DFT results

[r2SCAN] (10-11)-oriented Rh4Sc3Li surface (R-3m): E_surf = 1.9 J/m2
[r2SCAN] (111)-oriented Ta2Sr3O8 surface (C2/c): E_surf = 0.7 J/m2
[r2SCAN+rVV10] CdZnSn2As4 (I-4), (116) surface: E_surf = 0.8 J/m2
[r2SCAN] (01-15)-oriented Co4Fe3Ge surface (R-3m): E_surf = 2.4 J/m2
[r2SCAN] (110)-oriented V2Nb4Si5 surface (Ibam): E_surf = 2.0 J/m2
[r2SCAN] (110)-oriented SnInLiO4 surface (Imma): E_surf = 1.0 J/m2
[r2SCAN] SrGe2 (I41/amd), (110) surface: E_surf = 0.6 J/m2
[r2SCAN] (100)-oriented BiSc2Te surface (Pbcm): E_surf = 0.8 J/m2
[r2SCAN] (100)-oriented CaSrGe surface (Pnma): E_surf = 0.7 J/m2
[r2SCAN] (110)-oriented ZnK2GeTe4 surface (I-42m): E_surf = 0.2 J/m2
[r2SCAN] (211)-oriented AgCu4Nd surface (F-43m): E_surf = 1.4 J/m2
[r2SCAN] (101)-oriented Al2ZnAu2 surface (Pmmn): E_surf = 1.0 J/m2
[r2SCAN] (10-10)-oriented Ba3CoC3N3 surface (P6_3/m), nonmagnetic calculation: E_surf = 0.5 J/m2
[r2SCAN] LiTbO2 (Pnma), (101) surface: E_surf = 1.1 J/m2
[r2SCAN] (110)-oriented ZrSr2O4 surface (P4_2/ncm): E_surf = 1.1 J/m2
[r2SCAN+rVV10] (001)-oriented Sn3Te surface (P4/mmm): E_surf = 0.5 J/m2
[r2SCAN] SrBi2Ta2O9 (I4/mmm), (105) surface: E_surf = 1.0 J/m2
[r2SCAN+rVV10] (110)-oriented Cu2SrSb2 surface (P4/nmm): E_surf = 0.8 J/m2
[r2SCAN+rVV10] (210)-oriented ordered BeSnAs0.5P1.5 surface (C2): E_surf = 1.1 J/m2
[r2SCAN] (010)-oriented Mn2Cu3Ca4O4S4 surface (Ibam): E_surf = 0.9 J/m2
[r2SCAN] (211)-oriented HfCa6S8 surface (Fm-3m): E_surf = 1.0 J/m2
[r2SCAN] (10-11)-oriented TiAs surface (P6_3/mmc): E_surf = 1.3 J/m2
[r2SCAN] MgAuSb (F-43m), (210) surface: E_surf = 0.7 J/m2
[r2SCAN+rVV10] (11-3)-oriented Bi4Ba8O3 surface (C2) (remark: may be polar): E_surf = 0.4 J/m2
[r2SCAN] (22-1)-oriented Zr8O3N2 surface (C2/m): E_surf = 1.8 J/m2
[r2SCAN+rVV10] (001)-oriented Sn2CuAs3 surface (Cc): E_surf = 0.8 J/m2
[r2SCAN] (116)-oriented Rh2SrAs2 surface (I4/mmm): E_surf = 0.8 J/m2
[r2SCAN+rVV10] BiAsTeSe2 (R3m), (11-20) surface: E_surf = 0.5 J/m2
[r2SCAN+rVV10] Sb8Se3 (R-3m), (01-18) surface (remark: perhaps lowered by a distortion): E_surf = 0.5 J/m2
[r2SCAN] (001)-oriented Ga2Pt8As surface (P4/mmm): E_surf = 1.2 J/m2
[r2SCAN] (10-11)-oriented In10MgO16 surface (R3m) (remark: may be polar): E_surf = 1.2 J/m2
[r2SCAN] (001)-oriented Al2La4O9 surface (P2_1/c): E_surf = 1.1 J/m2